HSE03 run on Ta8Pt in Fmmm, (001) surface, 13.6 Å film (remark: doubtful: it includes the strain energy of another functional's geometry) finished: surface energy = 3.00 J/m²
HSE06 run on Nb2Ru6B in Fm-3m, (111) surface, 13.6 Å film (remark: doubtful: it includes the strain energy of another functional's geometry) finished: surface energy = 3.00 J/m²
r²SCAN run on HfPd9Sn2 in P4/mmm, no. 123, Al_Sn, substitution level 1/4 finished: density of states within about 0.4 eV of the Fermi level = 0.293 states/eV per atom
WC run on Ba3MnO9Sn2 in P-3m1, no. 164, Pb_Sn, substitution level 1/4 (remark: doubtful: it includes the strain energy of another functional's geometry) finished: substitution energy = 2.78 eV
HSE06 run on GaIn2N3 in R3, no. 146, neutral V_Ga (site 2 of 2), 24-atom simulation cell finished: calculated widest gap near the Fermi level = 0.215 eV, calculated gap between filled and empty levels = 0.215 eV, net spin moment of the cell = 3 μB, largest spin moment on one atom = 0.624 μB
PBEsol run on Au3Al2 in Pnma, (100) surface, 11.9 Å film finished: surface energy = 1.40 J/m²
r2SCAN+D3(BJ)-ATM run on LaTlI, sheet finished: calculated widest gap near the Fermi level = 0.631 eV, calculated gap between filled and empty levels = 0.631 eV
r²SCAN run on LaAuAs in P63/mmc finished: lattice constant a = 4.404 Å, lattice constant c = 8.549 Å
PBEsol run on HfNi3Ge2 in P63/mmc finished: density of states within about 0.4 eV of the Fermi level = 0.576 states/eV per atom
HSEsol run on Co2Pd in P-62m, (10-10) surface, 3.9 Å film (remark: doubtful: the cells may be in different spin or electronic states, so their differences needn't come from the stated change) finished: magnetic moment = 1.51 μB per atom
PBEsol+DMFT run on Co3Mn in I4/mmm, no. 139 finished: largest lasting moment of a d shell in the paramagnet = 1.729 μB, largest instantaneous moment of a d shell = 2.597 μB, mass enhancement of the quasiparticles = 2.504
r2SCAN+rVV10 run on MnNi2Zn(110) slab in Fm-3m, no. 225, 8.0 Å thick layer finished: surface energy = 2.25 J/m²
BLYP run on Cd5MgTe6(010) slab in Cm, no. 8, 20.6 Å thick layer finished: electron affinity = 3.79 eV
OFR2 run on Ge2Mo2Si8W3 in C2/m, no. 12 (remark: doubtful: it includes the strain energy of another functional's geometry) finished: formation energy = -0.27 eV per atom
HSE03 run on Br6Cs2Ge(110) slab in Fm-3m, no. 225, 11.3 Å thick layer finished: calculated smallest direct gap = 2.026 eV
r²SCAN run on AgInSn(11-20) slab in R3m, no. 160, 5.0 Å thick layer finished: work function = 4.08 eV
r2SCAN+D3(BJ)-ATM run on AgCuHgSiS4 in I-4, (100) surface, 5.5 Å film finished: surface energy = 0.68 J/m²
r²SCAN run on AuCoF6, sheet finished: calculated widest gap near the Fermi level = 1.435 eV, calculated gap between filled and empty levels = 1.435 eV
WC run on Ag6Cu in R-3m finished: calculated band gap = 0.00 eV
TM run on CdCu2Se2SiTe2 in C2, no. 5, Sb_Si, substitution level 1/5 (remark: doubtful) finished: net spin moment of the cell = 0.499 μB, largest spin moment on one atom = 0.065 μB
PBEsol run on Hf2RuSi2 in P4/mbm, (100) surface, 18.8 Å film finished: work function = 4.17 eV
PBEsol run on A15 InNb3, Re_Nb, substitution level 1/24 finished: density of states within about 0.4 eV of the Fermi level = 1.244 states/eV per atom
PBEsol run on Ca2Ga3Ir4Sn in P-4m2, no. 115, neutral Ga_i, supercell size: 30 atoms, reference: pure elements finished: formation energy = 0.61 eV
r²SCAN run on cubic CZr2(001) slab, 4.7 Å thick layer finished: electron affinity = 3.44 eV
HSE06 run on CoZnSn, (100) film, about 10 Å thick (on the ordered crystal's own axes), with Mn for the outermost Co (remark: doubtful: the cells may be in different spin or electronic states, so their differences needn't come from the stated change) finished: density of states within about 0.2 eV of the Fermi level = 0.244 states/eV per atom
SCAN+rVV10 run on TeZr3 in P4/mmm, no. 123 (remark: doubtful: it includes the strain energy of another functional's geometry) finished: formation energy = -0.49 eV per atom
HISS run on Cu2Si2Y, (100) film, about 8 Å thick, with gold in place of the outermost copper finished: calculated band gap = 0.00 eV
PBEsol run on Cd2HgSSe2 in I-4m2 finished: elastic constant C44 = 22.49 GPa, Poisson's ratio (Hill average) = 0.373, longitudinal speed of sound in a polycrystal = 3.480 km/s, transverse speed of sound in a polycrystal = 1.567 km/s, elastic Debye temperature = 174.8 K
r²SCAN run on AuMg2Sn(110) slab in P4/mmm, no. 123, 6.9 Å thick layer finished: surface energy = 0.73 J/m²
HSE06 run on Ni2InSn2 in Pmmn, (100) surface, 4.4 Å film finished: density of states within about 0.2 eV of the Fermi level = 0.478 states/eV per atom
HSE06 run on AuO2Y in R-3m, no. 166 finished: calculated widest gap near the Fermi level = 3.613 eV, calculated gap between filled and empty levels = 3.613 eV
PBEsol run on Cs2Li2Se4Zr in C222, no. 21, As_Se, substitution level 1/16 finished: net spin moment of the cell = 1 μB, largest spin moment on one atom = 0.382 μB